Calculated properties

MnSe (R-3m), Ga substituting for Mn, 1 in 14 / PET-OMat-S (machine-learned potential) / substitution energy E_sub -0.1 eV